Mg$_2$CrN$_3$ in C2/c, monoclinic; r²SCAN; heat of formation: -0.83 eV atom⁻¹
Ta$_6$Te in C2/c, monoclinic; HSE06; heat of formation: 0.02 eV atom⁻¹
PbBiAsO$_5$ in P-1, triclinic; LDA (remark: doubtful: it includes the strain energy of another functional's geometry); heat of formation: -1.57 eV atom⁻¹
Mn$_4$VFeSi$_2$N$_2$ in I422, tetragonal; GGA-PBEsol (remark: doubtful); heat of formation: -0.50 eV atom⁻¹
Pd$_7$Cu in I4/mmm, tetragonal; SevenNet-l3i5 (machine-learned potential); heat of formation: -0.04 eV atom⁻¹
IrPd$_3$ in Pm-3m, cubic; PET-OMat-S (machine-learned potential); heat of formation: 0.13 eV atom⁻¹
Sc$_5$Pt$_4$Ga in P4/mmm, tetragonal; HSE06 (remark: doubtful: it includes the strain energy of another functional's geometry); heat of formation: -1.25 eV atom⁻¹
VRuCoGa in P4mm, tetragonal; HSE06; heat of formation: -0.47 eV atom⁻¹
Hf3Co2Pd2Si5 in Pmm2; GGA-PBEsol; heat of formation: -0.64 eV atom⁻¹
AuBi$_3$O$_6$ in P2/m, monoclinic; r²SCAN; heat of formation: -1.05 eV atom⁻¹
PdGeTe$_4$ in P2/m, monoclinic; MS1 (remark: doubtful: it includes the strain energy of another functional's geometry); heat of formation: -0.15 eV atom⁻¹
ScAu$_2$O$_4$ in I4$_1$/a, tetragonal; GGA-PBEsol; heat of formation: -1.29 eV atom⁻¹